## monoclinic PbSnSeTe [No. 12]
MACE-MPA-0 (machine-learned potential) results
E_form: -0.4 eV/atom